DFT results

formula	space group	case	theory	result
scheelite-type YVO4	I41/a	-1.5% uniaxial strain along [001]	SevenNet-0 (machine-learned potential)	strain energy 1.247 meV/atom; uniaxial stress (+ tensile, − compressive) -2.179 GPa
TlNO$_2$	P3$_1$21	+2.4% biaxial strain in (0001), no Poisson relaxation	GGA-PBEsol	strain energy 2.081 meV/atom; mean biaxial stress (tension positive) 1.244 GPa